Computed values

Ge vacancy near the SiO$_2$ interface with fully relaxed (001)-oriented Si$_{0.25}$Ge$_{0.75}$, 4.7 angstroms inside the Si$_{0.25}$Ge$_{0.75}$ from interface 2, at a site with 3 Ge and 1 Si bonds / TASK (remark: one site in one model; includes a wider rearrangement of the stack; not converged with the cell's size; the same calculation in HSE06 missed its lab check) / E(0/-1) − E$_V$, with E$_V$ of Si$_{0.25}$Ge$_{0.75}$: 0.04 eV